Simulation summary

With DFT-HSE06, we obtain for Pb<sub>4</sub>Sb<sub>2</sub>O (#139) a density of states within about 0.2 eV of the Fermi level of 0.071 states/eV per atom.
With DFT-PBEsol, we obtain for RbNaTe (#129) (remark: doubtful) a lowest optical phonon at the zone centre (negative if imaginary) of 51.38 cm⁻¹.
Calculations on V<sub>5</sub>Cr<sub>3</sub> (#155) with SevenNet-0 (machine-learned potential) yield an energy of formation of -0.1 eV/atom.
Calculations on LaAg<sub>2</sub>GeSi (#107) ((001) plane strained biaxially by +2.4%, remaining dimensions unchanged) with DFT-HSE06 yield a lowest optical phonon at the zone centre (negative if imaginary) of 74.48 cm⁻¹.
Calculations on Zr<sub>3</sub>Ge<sub>3</sub>N<sub>8</sub> (#166) with DFT-PBEsol yield a lowest optical phonon at the zone centre (negative if imaginary) of 91.99 cm⁻¹, a mean electronic relative permittivity of 9.409, a mean lattice thermal conductivity at 300 K of 5.692 W/(m K), a lattice thermal conductivity across the c axis at 300 K of 4.873 W/(m K), a lattice thermal conductivity along the c axis at 300 K of 7.331 W/(m K) and a mean lattice thermal conductivity at 300 K with a single isotope of each element of 5.733 W/(m K).
With DFT-r2SCAN, we obtain for RuIr<sub>3</sub>Ga<sub>4</sub> (#229) an energy of formation of -0.5 eV/atom.
With HISS, we obtain for Fe<sub>6</sub>MnPdB<sub>4</sub> (#38) a calculated band gap of 0.0 eV.
Calculations on TaSnSi<sub>2</sub>CGe<sub>3</sub> (#8) with mBEEF yield an energy of formation of 0.4 eV/atom.
With MACE-MPA-0 (machine-learned potential), we obtain for VAg2 (Cmcm) (remark: not the ground state; without LO-TO splitting) a top optical phonon of 173 cm-1.
With DFT-HSE06, we obtain for MoIr<sub>7</sub> (#225) a density of states within about 0.2 eV of the Fermi level of 0.580 states/eV per atom, a shear modulus (Hill average) of 264.5 GPa, a Young's modulus (Hill average) of 647.2 GPa, an elastic constant C11 of 666.3 GPa, an elastic constant C12 of 251.8 GPa and an elastic constant C44 of 311.3 GPa.
Calculations on Al<sub>3</sub>BN<sub>4</sub> (#215) (at a pressure of 4.5 GPa) with DFT-PBEsol yield a lowest optical phonon at the zone centre (negative if imaginary) of 331.8 cm⁻¹, a mean electronic relative permittivity of 4.861, a long-wavelength refractive index (mean over directions) of 2.205 and a birefringence (extraordinary less ordinary index) of 0.000.
Calculations on RbPbSbBr<sub>2</sub>Cl<sub>4</sub> (#5) with DFT-PBEsol yield an energy of formation of -1.2 eV/atom.
Calculations on Ca<sub>2</sub>CuO<sub>2</sub>Cl (#166) with LDA+U yield a mean electron mass of 0.68 m_e.
With TASK, we obtain for Sr<sub>2</sub>PbO<sub>4</sub> (#64) a mean electron mass of 0.74 m_e.
Calculations on Mg<sub>4</sub>CuGa (#97) with HSE03 yield a volume of 19 Å³/atom.
With DFT-r2SCAN, we obtain for Ru2Pt (Immm) a density of states within about 0.2 eV of the Fermi level of 0.777 states/eV per atom, a mean Fermi velocity of 5.061 10⁵ m/s, a Drude plasma energy (mean over directions) of 7.134 eV and a resistivity times mean free path, ρλ (mean over directions) of 6.114 10⁻¹⁶ Ω m².